Simulation summary

crystal  case  theory  remark  IR intensity per cell from the dynamic dipole normal to the surface [km/mol]
Si(110) with a chemisorbed hydrogen overlayer  band of the Ge-H stretch of GeH bonded to Ge and two Si (2 modes per cell) at the reacting site before the step H* + H* → H2(g) (at two bonded surface atoms (Ge-H and Ge-H)), cell area 1.3 nm²  PBEsol  not checked against measurements  25
α-cristobalite SiO2(101) with 4.9 single silanols per nm²  band of the O-H stretch of OH bonded to Si (one mode per cell) at the reacting site after the step O-H* + Hf(OMe)4 → O-Hf(OMe)3* + MeOH, 1.6 nm² cell  r²SCAN+rVV10  not checked against measurements; the product may have lower forms  7.1